Simulation summary

Compound & Case & Method & Remark & E$_{ad}$ (negative = bound) [eV] \\
\hline
Mo(PhEt)2 adsorbed on Mo(111) & PhEt: ethylbenzene & optB88-vdW//rev-vdW-DF2 & the same calculation in rev-vdW-DF2 missed its lab check; an adsorbate's ring lies on the surface, and has nearly left its metal; some starts fell apart, so it may be short-lived & -2.61 \\
NH3 adsorbed on Ru(0001) precovered with 1.9 (MeCp) per nm² & 1.59 nm² cell & rev-vdW-DF2 & this method missed its lab check on clean surfaces & -0.84 \\